formula	symmetry	method	remark	ΘD (elastic) [K]
AgAl3Au2Sc3	P31c, no. 159	PET-OMAD-S (machine-learned potential)	-	299.9
AgBi2F8	C2/m, no. 12	DFT (r2SCAN)	-	270.0
HfMoN6Zr4	Pm, no. 6	MACE-MPA-0 (machine-learned potential)	-	536.0
Zr2In	C2/m	DFT (PBEsol)	-	230.0
Co2ZrGe2	Fmmm	DFT (PBEsol)	-	446.2
NbPt8Ta3	Immm, no. 71	PET-OMat-S (machine-learned potential)	-	259.0
Al5TaTi4	P2/m, no. 10	DFT (PBEsol)	-	491.2
As3BiPd4	Imm2, no. 44	DFT (PBEsol)	-	229.7
Cs4Pd2SeTe3	Pm, no. 6	DFT (r2SCAN)	-	116.3
O6Ta2V	C2/m, no. 12	DFT (PBEsol)	-	392.9
GaIn4P4Sb	Imm2, no. 44	PET-OMat-S+D3(BJ) (machine-learned potential)	-	268.4
GeSc5Se5	C2/m, no. 12	DFT (r2SCAN)	-	382.9
CoO4V	C2/m, no. 12	DFT (PBEsol)	-	654.5
nickel metasilicate (NiSiO3)	C2/c, no. 15	DFT (PBEsol)	-	551.3
Ga2S2Se2Zn	P1, no. 1	DFT (r2SCAN)	-	300.7
C4KO4Rb3	Amm2, no. 38	SevenNet-0 (machine-learned potential)	-	250.8
AsGa2In3Sb4	Cm, no. 8	MACE-MPA-0+D3(BJ) (machine-learned potential)	-	203.2
BiLa2Te	R-3m, no. 166	DFT (PBEsol)	-	200.8
Au5Lu2Y	Amm2, no. 38	PET-OMAD-S (machine-learned potential)	-	204.7
CuNb2O6	P-1	DFT (PBEsol)	not the ground state	448.0
AsNSr2Zn	P2_1/m, no. 11	DFT (PBEsol)	-	310.5
RbLiCuAs	P21/m	PET-MAD-S 1.6 (machine-learned potential)	-	203.2
AuS4ScSn	Imma, no. 74	MACE-MPA-0+D3(BJ) (machine-learned potential)	-	223.0
As2S3Sb4	C2/m, no. 12	SevenNet-l3i5 (machine-learned potential)	doubtful: it relaxed to a cell whose proportions differ from the given one's by over 8%	151.6